We ran DFT (r2SCAN) on CaSO3 in P21/c (remark: doubtful) and found that its electron effective mass m* is 2.40 m_0.

When A-type Y2O3 in P-3m1, #164 (under uniaxial strain of -3.6% in the [1-100] direction, other dimensions fixed) is calculated with DFT (PBEsol), the electron effective mass m* is 0.78 m_0.

When MgIn2Se4 in P-42m, #111 is calculated with DFT (LDA), the polycrystalline shear modulus in the Voigt-Reuss-Hill approximation is 17.70 GPa, the E_VRH is 46.15 GPa, the single-crystal elastic constant C11 is 55.29 GPa, the single-crystal elastic constant C12 is 37.49 GPa and the single-crystal elastic constant C13 is 30.61 GPa.

When YZnIn in P-6m2, #187 is calculated with vdW-DF3-opt1, the electronic DOS in a window of about ±0.2 eV centered on the Fermi energy is 0.630 states/eV per atom and the average electron speed at the Fermi level is 5.133 10⁵ m/s.

We ran PET-OMAD-S (machine-learned potential) on Cs2Rb2Mg4Sb3As in I4mm, #107 (fixed Cs2K2Mg4Sb3As cell) and found that its incompressibility is 23 GPa.

When VCoFe in P4/nmm is calculated with DFT (PBEsol), the cell volume per atom is 11.2 Å^3/atom.

When Y3CoAl3Si2 in P-62m, #189 (+4.5% [0001]/[1-100] shear strain) is calculated with DFT (r2SCAN), the electronic DOS in a window of about ±0.2 eV centered on the Fermi energy is 0.269 states/eV per atom, the energy difference ΔE with respect to the unstrained lattice is 12.56 meV atom⁻¹ and the shearing stress (τ) is 4.760 GPa.

When SrPbCr2O8 in I-4m2 is calculated with DFT (PBEsol) (remark: doubtful), the electron effective mass m* is 1.86 m_0.